Simulation summary

| formula | space group | method | result |
|---|---|---|---|
| rhombohedral KPt<sub>2</sub>Se<sub>3</sub> (potassium platinum selenide) | R-3m | r2SCAN+rVV10 | mean Bader basin volume (K) 21.6 Å³; mean Bader basin volume (Pt) 21.5 Å³; mean Bader basin volume (Se) 28.2 Å³ |
| triclinic C<sub>20</sub>H<sub>12</sub>FeN<sub>8</sub>Pt | P-1 | r2SCAN+rVV10 | hole density of states mass 5.2 m_e; effective density of valence states at 300 K 3e+20 per cm³; distance to the next valence band 0.01 eV |
| Ac2CuP2O | C2/m | r2SCAN meta-GGA | hole mass (along b) 0.24 m_e; hole mass (at 2° from [10−1]) 1.1 m_e; hole mass (at 22° from the normal to the ab plane) 8.1 m_e |
| triclinic C<sub>7</sub>H<sub>3</sub>FIN | P-1 | r2SCAN+rVV10 | mean Bader basin volume (C) 10.3 Å³; mean Bader basin volume (H) 6.7 Å³; mean Bader basin volume (N) 21.7 Å³; mean Bader basin volume (I) 46.6 Å³; mean Bader basin volume (F) 16.7 Å³ |